DFT results

Task: estimate the DFT-HSE06 result for interstitial H near the interface of SiO2 on Si(111) (0.8 Å into the Si from interface 1, bonded to 2 Si at charge +1, bonded to 1 Si at charge -1) (remark: one site in one model; a metastable level; its depth differs with its charge; this method missed its lab check; includes rebonding).
Answer: vertical trap level ET − EV(Si) for charge -1 → 0 0.40 eV, relaxation energy after the vertical transition from charge -1 to 0 0.39 eV and mass-weighted displacement ΔQ between charge states 0 and -1 6.7 amu^½ Å